DFT-PBEsol gives intermetallic Mn$_5$Fe$_3$ (I4/mmm) (remark: doubtful) a length of lattice vector a of 4.857 Å, a lattice parameter c of 6.881 Å, a density of 9.046 g/cm^3 and an avg. NN distance r$_{NN}$ of 2.429 Å.